LaGa₂ intermetallic (I4₁/amd)
functional: PBEsol
lowest optical phonon frequency at Γ (imaginary shown as negative): 50.54 cm⁻¹
phonon-limited basal-plane resistivity at 300 K: 89.15 μΩ-cm
c-axis resistivity due to electron-phonon scattering at 300 K: 89.60 μΩ-cm
electron-phonon coupling constant λ: 1.094
mean free path of electrons at 300 K: 2.028 nm

Nb₃Ru intermetallic (Immm)
functional: PBEsol
lowest optical phonon frequency at Γ (imaginary shown as negative): 152.2 cm⁻¹